Formula	Symmetry	Theory	Remark	Bulk modulus [GPa]
Co4 Ti3	I4/mmm, tetragonal	SevenNet-l3i5 (machine-learned potential)	doubtful: it relaxed to a cell whose proportions differ from the given one's by over 8%	225
CrGaF6	R-3	MACE-MPA-0 (machine-learned potential)	-	37
Cl6 Na2 Pd1	R-3, rhombohedral	r2SCAN+D3(BJ)	-	21
Al3 As3 B1 Sb1	P3m1, trigonal	PBEsol	-	71